First-principles data

[DFT-r2SCAN] alpha-quartz silica (space group No. 154), S-B pair (S(O)–B(Si)), charge state -1: Bader charge of one O atom 1.9 Å from the defect center = -1.61 e, avg. Bader charge (2 O sites, 2.0 Å from defect center) = -1.61 e, Bader charge of one Si atom 2.7 Å from the defect center = 3.09 e, Bader charge of one Si atom 3.1 Å from the defect center = 3.23 e, Bader charge of one O atom 3.3 Å from the defect center = -1.62 e, Bader charge of one Si atom 3.3 Å from the defect center = 3.23 e